First-principles data

crystal; system; functional; remark; ¹⁷O C_Q [MHz]; asymmetry ηQ of the quadrupole coupling tensor
amorphous phase of In-Ga-Zn-O with 3:2:1 cation stoichiometry; "O atom (bonded to 2 In and 1 Ga; 2.35 Å from the defect) at interstitial H (charge -1; as a hydroxyl; nearest metals Ga at 2.4 Å, Ga at 2.5 Å, In at 2.6 Å, In at 2.9 Å and Ga at 3.3 Å)"; r2SCAN; "such values missed their lab check; a learned potential made the glass; metals trap two of the electrons, and in HSE06 such forms are almost never as stable as charge +1"; -4.51; 0.73